First-principles data

1. (31-42)-oriented S surface [R-3]: r²SCAN+rVV10 E<sub>surf</sub> 0.17 J m-2